First-principles data

Calculations on an As atom occupying a Se lattice site in 2H-niobium(IV) selenide (space group P6_3/mmc) (1 in 16) with rev-vdW-DF2 (remark: doubtful: it includes the strain energy of another functional's geometry) yield a substitution energy of 1.6 eV. With AM05, we obtain for a neutral Y-on-Al antisite in YPd2Al (space group P63/mmc) (32-atom cell) a near-Fermi-level density of states (DOS, window half-width ≈ 0.4 eV) of 0.546 states/eV per atom. Calculations on an Y atom occupying a Sn lattice site in copper zinc tin selenide (Cu2ZnSnSe4) (space group I-42m) (1 in 4) with r2SCAN+SOC (remark: doubtful: it includes the strain energy of another functional's geometry) yield a substitution energy of -3.0 eV. With rVV10, we obtain for a Pb atom occupying an In lattice site in InGa2AlP4 (space group P3m1) (1 in 4) (remark: doubtful: it includes the strain energy of another functional's geometry) a substitution energy of 1.6 eV.